First-principles data

With GAM, we obtain for the (100) surface of In2PAs [Pca21] (7.3 Å film) a calculated band gap of 1.34 eV.
With r²SCAN, we obtain for Pd₆SnAs [C2/m] a calculated band gap of 0.00 eV.
Calculations on the (100) face of WPt₄Cu₃ [I4/mmm] (9.7 Å thick layer) with HSE yield a calculated band gap of 0.00 eV.
With r2SCAN+rVV10, we obtain for Ru₄Ir₄Ni [I4/mmm] a calculated band gap of 0.00 eV.
Calculations on the (112̄0) face of HfZr₂SiC₄ [P3m1] (6.9 Å thick layer) with GGA-PBEsol yield a calculated band gap of 0.50 eV.
With GGA-PBEsol, we obtain for CsVN2 [I41/amd] a calculated band gap of 0.56 eV.
Calculations on the (001) surface of Ni4InSn6 [I-42m] (4.7 Å film) with PBEsol+DMFT yield a calculated band gap of 0.00 eV.
With HISS, we obtain for a (11-20) film of SrBiO3 (about 12 Å thick (on the ordered crystal's own axes), with S for the outermost O) a calculated band gap of 2.14 eV.
With GGA-PBEsol, we obtain for the (100) surface of W2IrRh [I4/mmm] (7.7 Å film) a calculated band gap of 0.00 eV.
With HSE, we obtain for Cs2RbCrF6 [Fm-3m] a calculated band gap of 5.96 eV.
Calculations on PdAuIn2 [Fm-3m] with r²SCAN yield a calculated band gap of 0.00 eV.
With HISS, we obtain for the (100) face of AgBS₂ [P2₁] (13.0 Å thick layer) a calculated band gap of 2.76 eV.